LaTiAl4 in P6/mmm, (11-20) surface, 4.5 Å film by DFT-PBEsol -> work function φ 4.2 eV
(11-20) Al4CuPt surface in R-3m, No. 166, 8.2 Å film by DFT-PBEsol -> work function φ 4.5 eV
HfTaSi4 in Pmma, (100) surface, 3.6 Å film by DFT (LDA) -> work function φ 4.6 eV
(100) RhRu5 surface in C2/m, No. 12, 19.6 Å film by DFT-PBE -> work function φ 5.1 eV
(0001) C40 niobium disilicide surface in P6_422, No. 181, 6.6 Å film by DFT-PBE -> work function φ 4.1 eV; vs measured: NbSi2 (P6222): work function 4.19 eV (298 K)
PTe2TiZr, atomically thin sheet by DFT (r2SCAN) -> work function φ 5.1 eV
(100) orthorhombic molybdenum digermanide surface, 12.6 Å film by DFT-PBE -> work function φ 4.6 eV
(11-20) C2NbTa surface in P-6m2, No. 187, 6.1 Å film by DFT (r2SCAN) -> work function φ 3.8 eV
(001) GeSiTi surface in C2/c, No. 15, 8.6 Å film by DFT-PBE -> work function φ 3.9 eV
Th2Cu, (101) film, about 9 Å thick by DFT (r2SCAN) -> work function φ 3.2 eV
(001) FeB-type hafnium monosilicide surface in Pnma, No. 62, 7.9 Å film by revPBE -> work function φ 3.9 eV
(110) Co2FePt surface in Pmmm, No. 47, 4.2 Å film by DFT (r2SCAN) -> work function φ 5.0 eV